1. ZnFeIrO6 in P-31c, (10-12) surface, ending in O over 2 O, O and FeIr, from the bulk band edges: HSE ionization energy 6.62 eV
2. BaMgBiF in P4/nmm, C on Bi's site: r2SCAN+rVV10 with HSE06 band edges zero phonon line (electron capture at charge 0) 0.81 eV, relaxation energy (electron capture at charge 0) 0.29 eV, mean phonon energy (electron capture at charge 0) 30 meV, lower bound on the Huang Rhys factor (electron capture at charge 0) 9.8, classical barrier to nonradiative capture (electron capture at charge 0) 0.23 eV, emission peak if radiative (electron capture at charge 0) 0.51 eV
3. CsSbClF3 in I-42m, (112) surface, ending in Cs over 2 Cl, from the bulk band edges: r²SCAN electron affinity 1.51 eV
4. Sb2AsSe2 in C2/m, no. 12, (20-1) facet, Sb-terminated, with SbAsSe beneath, from the bulk band edges: HSE ionization energy 4.39 eV